Simulation summary

## ScPd (Pm-3m, no. 221)
r²SCAN with the RPA's correction results
RPA-corrected mean E_vac for a set of vacancies: 1.42 eV

## YPt (P6_3/mmc, no. 194)
r²SCAN with the RPA's correction results
RPA-corrected mean E_vac for a set of vacancies: 2.00 eV

## CaTmAu2 (Fm-3m, no. 225)
r²SCAN with the RPA's correction results
RPA-corrected mean E_vac for a set of vacancies: 1.24 eV

## ThCr2Si2-type YIr2Si2
r²SCAN with the RPA's correction results
RPA-corrected mean E_vac for a set of vacancies: 2.10 eV

## ordered W0.875Mo0.125 (Im-3m, no. 229)
r²SCAN with the RPA's correction results
RPA-corrected mean E_vac for a set of vacancies: 3.93 eV

## BaAu5 (P6/mmm, no. 191)
r²SCAN with the RPA's correction results
RPA-corrected mean E_vac for a set of vacancies: 0.80 eV

## CsCl-type PdBe
r²SCAN with the RPA's correction results
RPA-corrected mean E_vac for a set of vacancies: 0.93 eV

## LiPt2Zn (Fm-3m, no. 225)
r²SCAN with the RPA's correction results
RPA-corrected mean E_vac for a set of vacancies: 1.38 eV

## Ru3Al2Si (Cmmm)
r²SCAN with the RPA's correction results
RPA-corrected mean E_vac for a set of vacancies: 2.17 eV

## B2 NiBe
r²SCAN with the RPA's correction results
RPA-corrected mean E_vac for a set of vacancies: 1.08 eV

## L12 VRh3
r²SCAN with the RPA's correction results
RPA-corrected mean E_vac for a set of vacancies: 2.73 eV

## TiPt5Ga (P4/mmm, no. 123)
r²SCAN with the RPA's correction results
RPA-corrected mean E_vac for a set of vacancies: 1.84 eV

## Au2In (I4/mmm, no. 139)
r²SCAN with the RPA's correction results
RPA-corrected mean E_vac for a set of vacancies: 0.93 eV

## TiNbAl2 (I4/mmm, no. 139)
r²SCAN with the RPA's correction results
RPA-corrected mean E_vac for a set of vacancies: 1.98 eV

## LiMgPt2 (Fm-3m)
r²SCAN with the RPA's correction results
RPA-corrected mean E_vac for a set of vacancies: 1.31 eV

## TaPd3 (P63/mmc)
r²SCAN with the RPA's correction results
RPA-corrected mean E_vac for a set of vacancies: 2.00 eV